First-principles data

Sr4GeTeI2 (P2/m) / r2SCAN shifted to the HSE06 gap+SOC / static refractive index n(0): 2.68 / ε∞: 7.19 / n at 589 nm: 2.64 / long-wavelength birefringence: 0.196 / birefringence value (Δn) at λ = 589 nm: 0.322 / E_onset (direct absorption, α = 1/μm): 0.65 eV
C44H30N4 (P-1) / r2SCAN+rVV10 shifted to the HSE06 gap / static refractive index n(0): 2.21 / ε∞: 4.88 / n at 589 nm: 3.98 / long-wavelength birefringence: 0.758 / birefringence value (Δn) at λ = 589 nm: 4.152 / E_onset (direct absorption, α = 1/μm): 1.99 eV
Rb2YbBr4 (I4/mmm) / r2SCAN+rVV10 shifted to the HSE06 gap / static refractive index n(0): 1.66 / ε∞: 2.74 / n at 589 nm: 1.69 / long-wavelength birefringence: 0.022 / birefringence value (Δn) at λ = 589 nm: 0.033 / E_onset (direct absorption, α = 1/μm): 3.26 eV
Sr2SnS4 (P21/m) / r2SCAN+rVV10 shifted to the HSE06 gap / static refractive index n(0): 2.21 / ε∞: 4.87 / n at 589 nm: 2.30 / long-wavelength birefringence: 0.053 / birefringence value (Δn) at λ = 589 nm: 0.046 / Abbe number (νd): 16